Computed values

formula  symmetry  case  functional  remark  calculated electronic band gap [eV]  observed
hexagonal SrPtAu4 intermetallic  P-6m2  -  DFT-HSE06  -  0.0  -
Fe2CoGe  F-43m  +2% biaxial strain in the (110) plane, other dimensions held  PBEsol+DMFT  -  0.0  -
triclinic C10H18Br2N4S2Sn  P-1  under uniaxial strain of +2.4% in the [010] direction  HISS  doubtful: the cells may differ in a second way, such as a distortion that only some of them made, so their differences needn't come from the stated change  5.0  -
La3Rh2ZnGa2  Ima2  -  DFT-HSE06  -  0.0  -
tetragonal VPd5Te (vanadium palladium telluride)  P4/mmm  -  DFT-HSE06  -  0.0  -
trigonal ordered Hf0.5Ti0.5SSe  P-3m1  (0001) in-plane biaxial strain of -0.5%  r2SCAN+D3(BJ)  -  0.0  -
tetragonal cadmium selenide (CdSe)  P42/mnm  (100) biaxial strain, ε∥ = +4.5%, ε⊥ = 0  PBE0  -  1.8  unstrained CdSe (hexagonal (α)): band gap 1.7 eV (direct)
orthorhombic Pb2CdS2Se  Imm2  -  DFT-HSE06  -  1.0  -
orthorhombic AlNbF8 (aluminum niobium fluoride)  Amm2  -  evGW0@r2SCAN  -  10.5  -
trigonal ordered Ga0.75Al0.25P0.25As0.75  P3m1  -  DFT-HSE06  -  1.7  -
tetragonal LaAg2SbO2Se2  P4mm  -  DFT-HSE06  -  0.6  -
PdCo2Sn4  C2/m  +1.6% biaxial strain in the (100) plane  HISS  -  0.0  -
tetragonal Na2ZnSnSe4 (sodium zinc tin selenide)  I-42m  at p = 1 GPa  GW (G0W0@r2SCAN)  -  2.9  -
trigonal ordered HgS0.25Te0.75  P3m1  -  DFT-HSE06  -  0.0  -
hexagonal CaAuAs (calcium gold arsenide)  P-6m2  under uniaxial strain of +2.4% in the [1-100] direction  DFT-r2SCAN  -  0.0  -
epsilon-Ag3Sn  Pmmn  +1.5% shear strain between [010] and [001]  AM05  -  0.0  unstrained Ag3Sn (Pmmn): band gap 0 eV (a metal, no gap)